Calculated properties

- Ga2Sr3N4 (space group Pnnm): r²SCAN formation energy -0.75 eV per atom
- Li2CuSiP (space group Pmm2): r²SCAN formation energy 0.06 eV per atom
- CdTl2As2Te5 (space group P3m1): r²SCAN formation energy -0.18 eV per atom
- FeSc2H2 (space group I4/mmm): r²SCAN formation energy -0.34 eV per atom
- BiTlPd2Rb2 (space group Pm): GGA-PBEsol formation energy -0.27 eV per atom
- CrLi2F4 (space group C2/m): r²SCAN+U formation energy -2.85 eV per atom
- Ni2TaTe2 (space group C2/m), no spin: r²SCAN+rVV10 formation energy -0.26 eV per atom
- Cd3Li2B2S7 (space group P1): r²SCAN formation energy -0.82 eV per atom
- NaHSe (space group R-3m): r²SCAN+rVV10 formation energy -0.70 eV per atom; vs measured: NaHSe (phase not stated): formation enthalpy = -27.8 kcal/mol, or -0.402 eV/atom (298 K)
- AuCs (space group Pm-3m): r²SCAN+rVV10 formation energy -0.32 eV per atom
- Li2Hg2Te3 (space group Imm2): r²SCAN+rVV10 formation energy -0.56 eV per atom
- BaAg6As2 (space group P4/mmm): r²SCAN formation energy -0.31 eV per atom
- Sc5S4 (space group P-3m1): GGA-PBEsol formation energy -1.78 eV per atom
- Al2ZrB4 (space group Immm): GGA-PBEsol formation energy -0.41 eV per atom
- CdSrO2 (space group P6_3mc): r²SCAN formation energy -2.04 eV per atom
- Al2NiMg (space group Fm-3m): r²SCAN formation energy -0.13 eV per atom
- Pb2OF2 (space group P42/mcm): r²SCAN formation energy -2.03 eV per atom
- Y2AsS (space group R-3m): r²SCAN formation energy -2.08 eV per atom
- ScLiTe2 (space group I4_1/amd): r²SCAN formation energy -1.34 eV per atom
- Lu2CSb (space group P63/mmc): r²SCAN formation energy -0.82 eV per atom
- V5Cs3O14 (space group P31m): r²SCAN formation energy -2.56 eV per atom
- BiZrCl6 (space group I4/m): r²SCAN+D4 formation energy -1.68 eV per atom
- LiGeBO4 (space group I-4): r²SCAN formation energy -2.26 eV per atom
- Ga2AsSeBr (space group Pmn2_1): HSE formation energy -0.69 eV per atom